Simulation summary

formula  system  theory  remark  result
Pca2₁ ZrO2 with 3.12% Sc on cation sites and 1.56% Cl on anion sites  σ = 0, Zr31ScO63Cl SQS (one configuration), monodomain, direction 1 = longest axis, direction 3 = +P defined from the fluorite structure  LDA  not checked against measurements  piezoelectric charge constant d33 -3.8 pm/V; piezoelectric charge constant d31 -0.9 pm/V; piezoelectric charge constant d32 -3.0 pm/V; piezoelectric charge constant d15 -2.4 pm/V; piezoelectric charge constant d24 8.9 pm/V; effective thin-film piezoelectric constant d33,f, clamped in plane, along c -5.14 pm/V
wurtzite Al0.75Sc0.25N with Be on 18.8% of the cation sites and compensating vacancies on 6.25% of the N sites  stress-free, one quasi-random Al27Sc12Be9N45 cell, single domain  PBEsol  the same calculation in r2SCAN+rVV10 missed its lab check  piezoelectric charge constant d33 36.9 pm/V; piezoelectric charge constant d31 -13.2 pm/V; piezoelectric charge constant d15 -1.1 pm/V; effective thin-film piezoelectric constant d33,f, clamped in plane, along c 17.25 pm/V
Hf0.5Zr0.5O2:(Y,Ta) in the polar Pca2₁ phase, on 6.25% and 6.25% of cation sites respectively  σ = 0, Hf14Zr14Y2Ta2O64 SQS (one configuration), monodomain, direction 1 = longest axis, direction 3 = +P defined from the fluorite structure  PBEsol  not checked against measurements  piezoelectric charge constant d33 -2.4 pm/V; piezoelectric charge constant d31 -2.7 pm/V; piezoelectric charge constant d32 -2.2 pm/V; piezoelectric charge constant d15 -2.8 pm/V; piezoelectric charge constant d24 8.9 pm/V; effective thin-film piezoelectric constant d33,f, clamped in plane, along c -3.99 pm/V
wurtzite AlN with Ca on 8.33% of the cation sites and Sn on 8.33% of the cation sites  stress-free, one quasi-random Al40Ca4Sn4N48 cell, single domain  LDA  the same calculation in r2SCAN+rVV10 missed its lab check  piezoelectric charge constant d33 7.9 pm/V; piezoelectric charge constant d31 -3.4 pm/V; piezoelectric charge constant d15 -4.5 pm/V; effective thin-film piezoelectric constant d33,f, clamped in plane, along c 5.37 pm/V
polar orthorhombic Hf0.5Zr0.5O2 (space group 29) with a cation-site Ce fraction of 3.12%  σ = 0, Zr16Hf15CeO64 SQS (one configuration), monodomain, direction 1 = longest axis, direction 3 = +P defined from the fluorite structure  r2SCAN  not checked against measurements  piezoelectric charge constant d33 -1.9 pm/V; piezoelectric charge constant d31 -3.7 pm/V; piezoelectric charge constant d32 -2.3 pm/V; piezoelectric charge constant d15 -3.3 pm/V; piezoelectric charge constant d24 7.6 pm/V; effective thin-film piezoelectric constant d33,f, clamped in plane, along c -3.68 pm/V
(Sr, Si)-codoped w-AlN with Sr on 8.33% and Si on 8.33% of cation sites  fully relaxed, single Al40Sr4Si4N48 SQS, single domain  HSE06  the same calculation in r2SCAN+rVV10 missed its lab check  piezoelectric charge constant d33 5.2 pm/V; piezoelectric charge constant d31 -2.2 pm/V; piezoelectric charge constant d15 -4.0 pm/V; effective thin-film piezoelectric constant d33,f, clamped in plane, along c 3.79 pm/V
wurtzite GaN alloyed with Sc at 50% of the cation sites  fully relaxed, single Ga24Sc24N48 SQS, single domain  r2SCAN+rVV10  this method missed its lab check  piezoelectric charge constant d33 46.6 pm/V; piezoelectric charge constant d31 -16.1 pm/V; piezoelectric charge constant d15 -2.3 pm/V; effective thin-film piezoelectric constant d33,f, clamped in plane, along c 18.40 pm/V
(Ca, Sn)-codoped w-GaN with Ca on 12.5% and Sn on 12.5% of cation sites  fully relaxed, single Ga36Ca6Sn6N48 SQS, single domain  PBEsol  the same calculation in r2SCAN+rVV10 missed its lab check; the gap is narrow, which makes responses unsure  piezoelectric charge constant d33 5.9 pm/V; piezoelectric charge constant d31 -2.7 pm/V; piezoelectric charge constant d15 -4.5 pm/V; effective thin-film piezoelectric constant d33,f, clamped in plane, along c 3.96 pm/V